DFT results

| compound | space group | method | bulk modulus [GPa] | experimental value |
|---|---|---|---|---|
| Cu2SiS2Se | Imm2 | PET-MAD-S 1.6 (machine-learned potential) | 76 | - |
| Ni3GeSi | P-6m2 | SevenNet-0 (machine-learned potential) | 172 | - |
| Sr2Pd6Sn | C2/m | PET-OMat-S (machine-learned potential) | 85 | - |
| Na3MoO3F3 | R3 | PBEsol | 47 | - |
| Ti2TaFe | P4/mmm | PET-OMat-S (machine-learned potential) | 157 | - |
| SnPbTi2O6 | I4mm | PBEsol | 73 | - |
| TaIrRh | P6_3/mmc | PBEsol | 301 | - |
| Sr2IrGe | R3m | PBEsol | 29 | - |
| BeSe | P-3m1 | r²SCAN+D3(BJ) | 37 | BeSe (F-43m): bulk modulus 92.2 GPa |
| V2WRh | P4/mmm | SevenNet-0 (machine-learned potential) | 220 | - |
| Ba3AuAg3 | C2/m | PBEsol | 30 | - |
| Co2AgNi6Cu6 | Fmm2 | MACE-MPA-0 (machine-learned potential) | 158 | - |
| ordered Ta0.5Nb0.5Mo6 | R-3 | PET-OMat-S (machine-learned potential) | 240 | - |
| Ca2SCl2 | R-3m | rVV10 | 27 | - |
| NbSe | P-6m2 | SevenNet-l3i5 (machine-learned potential) | 137 | - |
| Ta3TiCu3 | P-6m2 | PET-OMAD-S (machine-learned potential) | 169 | - |